DFT results

Within HSE06 hybrid DFT, SrTiIrGa [F-43m] is found to have a computed direct band gap of 1.571 eV.
Within B3LYP, RbLi2CuSe2 [I4mm] is found to have a computed direct band gap of 4.249 eV and a median optical transition energy E_med of 7.088 eV.
La2O2Te [I4/mmm] was studied in r2SCAN meta-GGA, where its computed direct band gap equals 2.595 eV.
GeSiO4 [Cmmm] (ε_biax = +2% in the (001) plane) was studied in HSE06 hybrid DFT, where its computed direct band gap equals 4.982 eV.
PbHgTe2 [Pmn21] (at 1 GPa) was studied in HSE06 hybrid DFT, where its computed direct band gap equals 1.108 eV.
Pb3Sn2SeTe4 [R-3m] (+1.6% biaxial strain in the (11-20) plane, other dimensions held) was studied in HSE06 hybrid DFT, where its computed direct band gap equals 0.755 eV, its energy relative to the unstrained structure equals 5.300 meV atom⁻¹ and its average in-plane normal stress (+ tensile, − compressive) equals 1.569 GPa.
Within DFT (PBEsol), Tl2PdHgCl6 [C2/m] is found to have a computed direct band gap of 1.526 eV.
Within SCAN, YInN2 [P3m1] is found to have a computed direct band gap of 1.060 eV.